DFT results

| formula | symmetry | system | method | remark | result |
|---|---|---|---|---|---|
| Si atom adsorbed on the Si termination of FeB-type HfSi(100) | - | ideal cut, lowest-energy termination | GGA-PBEsol | the same calculation in r2SCAN missed its lab check on pure metals' adatoms; this ideal face wouldn't be stable in equilibrium | migration energy E$_m$ for motion along [010] 0.69 eV; energy barrier to migration at right angles to [010] 1.50 eV |
| adatom of aluminum on the Al-terminated (110) facet of the C2/m phase of CuAl | - | ideal cut, lowest-energy termination, cell with β = 125° | GGA-PBEsol | the same calculation in r2SCAN missed its lab check on pure metals' adatoms; this ideal face wouldn't be stable in equilibrium; the path runs obliquely to this direction | migration energy E$_m$ for motion along [1$\bar{1}$0] 0.52 eV; energy barrier to migration at right angles to [1$\bar{1}$0] 0.52 eV |
| PdAl | P2$_1$3, No. 198 | substitutional Al on the Pd sublattice paired with a single Pd vacancy | GGA-PBEsol | the same calculation in r2SCAN missed its lab check on diffusion in compounds | diffusion barrier 2.16 eV; diffusion activation energy Q, E$_f$ + E$_m$, stoichiometric composition at 300 °C 5.31 eV |
| Ru | P6$_3$/mmc, No. 194 | vacancy-assisted Na migration, on Ru's site, paired with a vacancy of Ru | PBEsol on r2SCAN geometries | not checked against measurements | 3D migration barrier 2.32 eV; energy of the highest solute–vacancy exchange transition state above the lowest-energy solute–vacancy pair 0.42 eV; solute–vacancy binding enthalpy at 0 K (positive when the pair is bound) 0.52 eV |
| ZrN | Fm$\bar{3}$m, No. 225 | vacancy-assisted Si migration, on N's site, paired with a vacancy of N | optB86b-vdW on r2SCAN geometries | not checked against measurements; activation energies built on it missed their lab check | 3D migration barrier 3.41 eV; energy of the highest solute–vacancy exchange transition state above the lowest-energy solute–vacancy pair 3.35 eV |
| Al vacancy on Al/Lu-terminated C15 Al2Lu(110) | - | ideal cut, lowest-energy termination | RPBE | the same calculation in r2SCAN missed its lab check on pure metals' adatoms; its lowest form is Al vacancy plus Al on Lu's site plus Lu on Al's site; this ideal face wouldn't be stable in equilibrium | migration energy E$_m$ for motion along [$\bar{1}$10] 0.84 eV; total activation energy of diffusion (E$_{form}$ + E$_{mig}$) in the [$\bar{1}$10] direction, stoichiometric crystal at 300 °C 1.53 eV; hopping barrier along [$\bar{1}$10] measured from the deepest metastable state on the hop path 0.77 eV |
| the Ru adatom on Ru/Si-terminated CsCl-type RuSi(110) | - | ideal cut | GGA-PBEsol | the same calculation in r2SCAN missed its lab check on pure metals' adatoms; its lowest form is Ru on Si's site plus Si adatom; uses lower magnetic states in which it wasn't relaxed | migration energy E$_m$ for motion along [001] 1.15 eV; total activation energy of diffusion (E$_{form}$ + E$_{mig}$) in the [001] direction, stoichiometric crystal at 300 °C 4.12 eV; hopping barrier along [001] measured from the deepest metastable state on the hop path 0.82 eV; energy barrier to migration at right angles to [001] 1.52 eV; activation energy Q for diffusion transverse to [001], formation plus migration, at exact stoichiometry and 300 °C 4.50 eV; migration barrier across [001] relative to the lowest metastable state on the path 1.20 eV |
| TiSi$_2$ | Fddd, No. 70 | vacancy-assisted Li migration, on Si's site, paired with a vacancy of Si, axes a < b < c | PBEsol on r2SCAN geometries | not checked against measurements; activation energies built on it missed their lab check | 3D migration barrier 1.11 eV; energy of the highest solute–vacancy exchange transition state above the lowest-energy solute–vacancy pair 0.11 eV |